DFT results

Calculations on the (010) surface of Zr2Ti3Si4 in P21/c (6.8 Å film) with r²SCAN yield an average DOS within approximately ±0.2 eV of the Fermi level of 0.807 states/eV per atom.
With r²SCAN, we obtain for the point defect Sb_Hg (site 2 of 2) in cadmium mercury telluride (CdHg3Te4) in No. 31 (on 1 of 12 sublattice sites) an a of 9.329 angstrom, a b of 8.120 angstrom, a lattice parameter c of 7.563 angstrom, a mean distance between the dopant and its 4 nearest neighbours of 3.047 angstrom and a lattice volume change on a per-atom basis of 0.899 %.
With HISS, we obtain for TaSn3S4Se4 in No. 6 an average DOS within approximately ±0.4 eV of the Fermi level of 0.178 states/eV per atom.
Calculations on the (110) surface of PtAg3Zn4 in P4/mmm (10.2 Å film) with PBEsol yield an electron work function of 4.7 eV.
With PBEsol, we obtain for the neutral point defect V_Sn in manganese silver tin selenide (Mn2AgSnSe4) in No. 121 (calculated in a cell of 32 atoms) an average DOS within approximately ±0.4 eV of the Fermi level of 0.163 states/eV per atom, a net spin magnetization integrated over the cell of 0.000 Bohr magnetons and a largest on-site spin moment of 3.961 Bohr magnetons.
With HSE06, we obtain for the point defect P_O in barium platinum indium oxide (Ba2PtInO6) in No. 225 (on 1 of 24 sublattice sites) an average DOS within approximately ±0.4 eV of the Fermi level of 0.413 states/eV per atom.
With r²SCAN, we obtain for intermetallic ScTi2Fe3 in No. 123 an average DOS within approximately ±0.4 eV of the Fermi level of 0.699 states/eV per atom.
Calculations on Mo6SnPb in Pm-3 with LDA yield a computed band gap of 0.0 eV.